Simulation summary

[r²SCAN+rVV10] P4mm KNbO3(001) slab between two NbO2-terminated SrNbO3(001) electrodes held at the same potential, 17 cation planes thick, ending in KO, cubic perovskite SrNbO3 strained to fit the film, abrupt single-domain model, polarity named as it started, at the interface that the polarization points toward (remark: not checked against measurements; the film lost most of its polarization as it relaxed): K(film)–Nb(electrode) contacts per unit interface area = 25.4 per nm², minimum K(film)–Nb(electrode) interatomic distance d_min = 3.47 angstrom, avg. contact length, film K to electrode Nb = 3.47 angstrom, K(film)–Sr(electrode) contacts per unit interface area = 6.3 per nm², minimum K(film)–Sr(electrode) interatomic distance d_min = 4.05 angstrom, avg. contact length, film K to electrode Sr = 4.05 angstrom
[vdW-DF2] HfI4 on an initially clean (110) surface of RuO2, coverage 0.85 per nm², intact (remark: the same calculation in r2SCAN+rVV10 missed its lab check; at best metastable, as a reacted form is lower in r2SCAN+rVV10): adsorption energy, defined as E(adsorbate/surface) − E(surface) − E(free adsorbate) = -3.20 eV
[r²SCAN+rVV10//rev-vdW-DF2] CH3C(CH2)NH2(a) → CH2C(CH2)NH2(a) + H(a) on the Si-terminated (111) face of CoSi2 (remark: the same calculation in rev-vdW-DF2 missed its lab check): ETS − EIS, with the adsorbed reactant as initial state = 0.82 eV, transition-state energy referenced to the vapor-phase reactant = -0.59 eV
[r²SCAN ΔSCF] amorphous Al2O3 between Mo(110) electrodes with 6.2 more O per nm², O atom (bonded to 1 Al at 1.87 Å and 3 Mo at 2.06 to 2.29 Å; 2.9 Å from the defect's centre; 1.4 Å outside the electrode's outer plane) at interstitial H (1.1 Å outside the electrode's outer plane) in a stack (remark: atoms' shifts narrowly missed their lab check; one small model of the interface; the stack has a lower, rebuilt form; the oxide's binding energies are probably too high): binding energy of the oxygen 1s core level from the Fermi energy, calibrated using one experimental line = 530.78 eV
[PBE0-D3(BJ)/SMD//B3LYP-D4 with no outer waters] aqueous conversion of [Cu(C5H7O2)(OH)]⁻ (T-shaped, singlet, ligand bound by 2 carbonyl O) to [Cu(C5H7O2)(OH)]⁻ (linear, singlet, ligand bound by 1 carbonyl O), ligand, in any protonation state: acetylacetonate (remark: not checked against measurements): Gibbs energy change under standard-state conditions at 25 °C = 0.2 kJ mol⁻¹
[HSE06 on r²SCAN geometries] amorphous In-Ga-Zn-O (In:Ga:Zn = 2:1:3), Ga atom (bonded to 5 O; 3.00 Å from the defect) at interstitial H (charge -1; as a hydroxyl; nearest metals Zn at 2.4 Å, Ga at 2.5 Å, In at 2.7 Å, In at 2.7 Å and In at 2.7 Å) (remark: such values missed their lab check; a learned potential made the glass; metals trap two of the electrons, and in HSE06 such forms are almost never as stable as charge +1; includes a lasting rearrangement of the glass): ⁷¹Ga NMR quadrupolar coupling parameter C_Q = -16.0 MHz
[HSE06 on r²SCAN geometries] amorphous In-Ga-Zn-O (In:Ga:Zn = 1:2:1), O atom (bonded to 3 In and 1 Ga; 3.36 Å from the defect) at interstitial H (charge -1; as a hydroxyl; nearest metals Ga at 2.3 Å, In at 2.4 Å, Ga at 2.6 Å, Zn at 2.6 Å and In at 2.6 Å) (remark: such values missed their lab check; a learned potential made the glass; metals trap two of the electrons, and in HSE06 such forms are almost never as stable as charge +1; includes a lasting rearrangement of the glass): C_Q (e²qQ/h) of ¹⁷O = -2.80 MHz
[scalar-relativistic CCSD(T)] two-atom system of uncharged C and V in free space, lowest electronic state found, relative to the separate atoms (remark: not checked against measurements): E_int at R = 0.1 Å = 10057.5 eV, E_int at R = 0.125 Å = 7050.5 eV, E_int at R = 0.15 Å = 5185.2 eV, E_int at R = 0.2 Å = 3031.0 eV, E_int at R = 0.25 Å = 1888.7 eV, E_int at R = 0.3 Å = 1241.7 eV
[rev-vdW-DF2//r²SCAN+rVV10] N2H4 precursor or reactant on an unpassivated monoclinic ZrO2(-111) surface, coverage 0.75 per nm², intact: adsorption energy, defined as E(adsorbate/surface) − E(surface) − E(free adsorbate) = -1.78 eV
[DFT (PBEsol)] 3C-silicon carbide (F-43m), Ti substitutional on C, charge +2, Ti relaxed off the site, like an interstitial beside a vacancy (remark: from a small supercell, whose images affect the defect strongly): Ti–C distance for the 3 nearest C atoms among the neighbors of Ti and of its initial site = 2.06 angstrom, Ti–C bond-stretching force constant k (3 closest C among the neighbours of Ti and of its original site) = 9.1 eV/Å², Ti–Si distance for the 3 nearest Si atoms among the neighbors of Ti and of its initial site = 2.29 angstrom, Ti–Si bond-stretching force constant k (3 closest Si among the neighbours of Ti and of its original site) = 14.2 eV/Å², 4th shortest Ti···Si contact distance among Si atoms adjacent to Ti or to its initial position = 3.18 angstrom, longitudinal spring constant between titanium and its 4th nearest silicon atom among the neighbors of its relaxed and initial positions = -0.6 eV/Å²
[r²SCAN+rVV10] aminated monoclinic HfO2(001), with 3.8 bridging NH2 and 3.8 bridging OH per nm², band of the wag of NH2 bonded to two Hf (mixed with the twist of NH2 bonded to two Hf; 4 modes per cell), 1.1 nm² cell (remark: such values missed their lab check in r2SCAN+rVV10): intensity-weighted mean harmonic frequency = 720 1/cm, harmonic wavenumber after deuteration (H → D) = 557 1/cm
[TASK on r²SCAN geometries] H-doped β-Ga2O3 (C2/m, 2.78% of O sites substituted, 1.6×10²¹ cm⁻³), periodic array of neutral dopants, site beside 3 Ga (1 of them tetrahedral), at the undoped r2SCAN lattice, site symmetry m, no spin-orbit coupling (remark: not checked against measurements; another form is close in energy, and other methods may prefer it): spectral weight of the band crossing EF after unfolding = 70 %, projection of the band onto H atoms at the Fermi surface = 0.6 %, projected weight of the undoped band on the atom to be replaced, at the Fermi surface = 1.4 %
[CCSD(T)//ωB97X-D3(BJ)] gaseous MoI5, name: molybdenum pentaiodide (remark: not checked against measurements; probably a little low, as the bonds to iodine come out too short): EA_vert = 3.33 eV, vertical detachment energy of the anion = 3.88 eV
[r²SCAN ΔSCF] amorphous InGaZnO4 of low density (5.53 g/cm³), Zn atom (neighbours O at 1.92, 1.99 and 2.06 Å; H at 1.66 Å; nearest metal Zn at 3.21 Å; 1.66 Å from the defect) at an O vacancy holding one H (charge -1; as H on metal; the missing O was bonded to 1 In, 1 Ga and 2 Zn; nearest metals Zn at 1.9 Å, Ga at 1.9 Å, In at 2.3 Å, Zn at 2.4 Å and Ga at 3.5 Å) (remark: not checked against measurements; a learned potential made the glass; it may ionize in a larger cell; metals trap two of the electrons, and in HSE06 such forms are almost never as stable as charge +1; without the cell's charged background, about 0.2 eV higher per unit of positive charge): core-electron binding energy shift ΔCEBE of Zn 2p from the Zn mean in the defect-free film = -0.10 eV
[HSE06 on r²SCAN+rVV10 geometries] Y-doped rocksalt GaN with 4.17% of the cation sites substituted, stress-free, one quasi-random Ga46Y2N48 cell (remark: this method missed its lab check): calculated bandgap energy (counting any defect levels) = 1.78 eV
[HSE06 hybrid DFT] α-Al2O3 (R-3c), interstitial Fe, charge +1, spin 3/2, about Ci symmetry, nucleus: Al with 6 O at 1.84 to 2.03 Å and 1 Fe at 2.19 Å, 2.19 Å from the atom with the most spin, mean of 2 alike: ²⁷Al nuclear quadrupole coupling constant (NQCC) = -6.36 MHz, η_EFG = 0.01, Voronoi spin population of the atom = -0.018 electrons, s-orbital spin population in the atom's PAW sphere = -0.007 electrons, Np↑ − Np↓ in the atom's PAW sphere = -0.008 electrons, d-orbital spin population in the atom's PAW sphere = -0.003 electrons
[HSE06 on r²SCAN geometries] amorphous In2O3, O atom (bonded to 4 In; 2.69 Å from the defect) at an O vacancy (charge +2; the missing O was bonded to 4 In; nearest metals In at 2.2 Å, In at 2.4 Å, In at 2.4 Å, In at 2.7 Å and In at 4.0 Å) (remark: such values missed their lab check; a learned potential made the glass): C_Q (e²qQ/h) of ¹⁷O = 3.69 MHz
[transition-state theory on rev-vdW-DF2//r²SCAN+rVV10] Cu2O(100) with 5.6 bridging OH per nm² (a model of copper's native oxide), methoxo(methyl)bis(methylcyclopentadienyl)hafnium adsorbed, 1.43 nm² cell, gas at 10 Pa (remark: not checked against measurements): log10 θeq of the intact molecule at 250 °C, neglecting reactions = -7.5
[scalar-relativistic PBE0] two-atom system of uncharged Ne and K in free space, lowest electronic state found, head-on collision, by centre-of-mass energy (remark: not checked against measurements): turning-point distance for a collision energy of 1000 eV = 0.384 angstrom, turning-point distance for a collision energy of 3000 eV = 0.2339 angstrom
[r²SCAN+rVV10] hydrogen-covered 2×1 silicon (001) surface, band of the twist of GeH2 bonded to two Si (mixed with the wag of GeH2 bonded to two Si; one mode per cell) at the reacting site before the step H* + H* → H2(g) (with both atoms from the first of two neighbouring top atoms that aren't dimerised (SiH-H and GeH-H); each site atom also has an outer H), 2.4 nm² cell (remark: not checked against measurements; this method's intensities are noisy on Si and Ge, and weak ones by twofold or more): surface-normal component of the infrared intensity per cell = 0.1 km/mol
[r2SCAN meta-GGA] cubic (B1) AlN with 4.17% cation-site Mg and 4.17% anion-site O substitution, stress-free, one quasi-random Al46Mg2N46O2 cell (remark: not checked against measurements): unit-cell edge length a = 4.048 angstrom
[HSE06-D3(BJ)//r²SCAN+rVV10] adsorbate-free Si(001)-(2×1), reaction NH3(g) → NH2* + H* (dissociative adsorption) at the two atoms of one dimer (bare Ge and bare Ge), 2.36 nm² cell (remark: r2SCAN+rVV10 missed its lab check on barriers): TS energy vs. separated reactants = 0.22 eV, activation energy for the back reaction = 1.22 eV
[DFT (PBEsol)] (0001) face of beta-Si3N4 carrying 6.0 NH2 sites and 6.0 NH sites per nm², band of the antisymmetric Mo-F stretch of F bonded to Mo (mixed with the motion of the slab's own bonds; wag of NH2 bonded to Si; one mode per cell) at the reacting site after the step N-H* + MoF6 → N-MoF5* + HF, 1.5 nm² cell (remark: the product may have lower forms): avg. bond length (stretching bonds) = 1.895 angstrom
[r²SCAN+rVV10] SiH2(NHtBu)2 adsorbed on bare anatase TiO2(101), coverage 0.52 per nm², reacted: its Si on 1 O, rearranged, and in the adsorbate 1 Si-H bond opened and 1 N-H bond formed (remark: not checked against measurements; electrons probably enter the slab's conduction band, so it's sensitive to the cell and method; other products may be lower): ΔE_ads, reactive, from the gas phase (exothermic < 0) = -1.91 eV